Calculated properties

Ti-Al compound TiAl3 [I4/mmm, tetragonal], germanium replacing titanium, chemical potentials bounded by the elemental phases or spontaneous vacancy formation, competing compounds not considered
functional: r2SCAN
remark: not checked against measurements
solution energy (Ti-rich, Ge from bulk Ge): 3.11 eV
solution energy (Al-rich, Ge from bulk Ge): 1.37 eV